r²SCAN+rVV10 gives InCrNbO7 (#147) a volume per atom of 13.5 Å³ per atom.
r²SCAN+rVV10 predicts that SrHfO3 (Pnma) has a volume per atom of 13.5 Å³ per atom.
r²SCAN gives NiCu4Zn (P-6) a volume per atom of 11.5 Å³ per atom.
r²SCAN predicts that VCo2Cu (#225) has a volume per atom of 11.4 Å³ per atom.